Computed values

formula  system  functional  remark  +4/+3 trap level above the valence band edge of amorphous InGaZn4O7 [eV]
missing O atom with N added, near the boundary of amorphous Al2O3 on amorphous InGaZn4O7  within non-crystalline InGaZn4O7, 1.0 Å from interface no. 1  HSE06  one site in one model; a metastable level; the glass itself may hold the carrier; includes a wider rearrangement of the stack; this method missed its lab check  0.74